At the DFT-HSE06 level, the Cu_Y defect in bixbyite yttrium oxide (charge 0, spin 1, on the Y site with 6 O at a mean 2.28 Å, about S6 symmetry, nucleus: Y with 6 O at 2.25 to 2.32 Å, 3.44 Å from the atom with the most spin, mean of 6 alike) (remark: hardly checked against measurements for such a metal; the isotropic part lacks core polarization) shows an isotropic ⁸⁹Y hyperfine coupling a of 1.11 MHz and an axial ⁸⁹Y hyperfine coupling b (A∥ = a + 2b) of -0.13 MHz. At the optB88-vdW//rev-vdW-DF2 level, the surface reaction Si2H6(ads) → 2 SiH3(ads) on Mo(321) with N(CH3)2 preadsorbed at a coverage of 3.6 nm⁻² (1.11 nm² surface supercell) (remark: the same calculation in rev-vdW-DF2 missed its lab check on clean surfaces' barriers; an adsorbed state may be short-lived; the layer rearranges into a higher form than its reference, and a lower one may exist; getting through the layer probably has a higher barrier; only an estimate, as no saddle converged) shows a reverse activation barrier from the separately adsorbed products of 2.92 eV. According to rev-vdW-DF2, SiH3SiH2SiH2* on NiSi2(111) (Si-terminated) with 15.6 Ni per nm² pre-adsorbed (1.15 nm² surface supercell) (remark: an adsorbate has partly split; an adsorbed state may be short-lived) has a shortest bond from adsorbate Si to surface Ni of 2.27 Å, a shortest bond from adsorbate H to surface Ni of 1.57 Å, a shortest bond from adsorbate Si to surface Si of 2.66 Å, a longest Si-H bond length within the adsorbate of 1.71 Å and a longest Si-Si bond length within the adsorbate of 2.84 Å. At the ωB97X-D3(BJ) level, the gas-phase abstraction Ir(cod)Cp + OH → Ir(cyclo[CH2CH2CHCHCH2CHCHCH])Cp + H2O (cod: 1,5-cyclooctadiene) shows an activation entropy at 298 K and 1 bar (from separated reactants, doublet path) of -143.6 J/(mol K) and a zero-point contribution to the activation enthalpy (from separated reactants, doublet path) of -1.5 kJ/mol.